Simulation summary

bare NiAl(110), surface Ni atom (bonded to 6 Al and 3 Ni, and to P of the adsorbate; 0.2 Å below the adsorbate-free surface's top heavy atom; one of 2 alike) beside reacted PCl3 (split into P (on Al and Ni) and 3 × Cl (on Al and Ni)), coverage 1.08 per nm² by RPBE ΔSCF on r²SCAN+rVV10 geometries (remark: its lab check passed, but had no case like this; other products may be lower) → nickel 2p3/2 electron binding energy below the Fermi level after calibration against a single experimental peak 852.82 eV, XPS chemical shift of Ni 2p3/2 from the substrate component -0.05 eV
bare NiSi(010), in the setting Pnma, whose b is the shortest axis, surface Ni atom (bonded to 6 Si, and to Zn of the adsorbate; 1.4 Å below the adsorbate-free surface's top heavy atom) beside reacted ZnEt2 (split into C2H5Zn (on Ni and Si) and C2H5 (on Si)), coverage 0.44 per nm² by PBEsol ΔSCF on r²SCAN+rVV10 geometries (remark: its lab check passed, but had no case like this; the thin slab distorts; the surface is metastable, as it has a lower form; its calibration, in a metal, may not carry over; other products may be lower) → nickel 2p3/2 electron binding energy below the Fermi level after calibration against a single experimental peak 853.39 eV